Simulation summary

LaReIrSi2 in I-4m2 by DFT (r2SCAN) => shear modulus μ 83 GPa, E 206 GPa
CoGaNiReTi2 in P3m1, #156 by DFT (r2SCAN) => atomic volume 13.4 Å^3/atom
PaPt3 in Pm-3m, #221 by DFT (r2SCAN) => net magnetic moment μ 0.25 μB/atom
FePt2 (101) in I4/mmm, #139 by DFT (r2SCAN) => surface energy per unit area 2.10 J m-2